Within DFT (r2SCAN), orthorhombic ordered Ta1.5Nb2.5Au (No. 38) (remark: without LO-TO splitting) is found to have a top zone-centre optical mode of 223 cm-1.